Simulation summary

r²SCAN run on Mn2La3O7 in #139 finished: magnetization M = 0.74 μ_B/atom
optB86b-vdW run on InCuPd4 in #12 finished: computed band gap Eg = 0.00 eV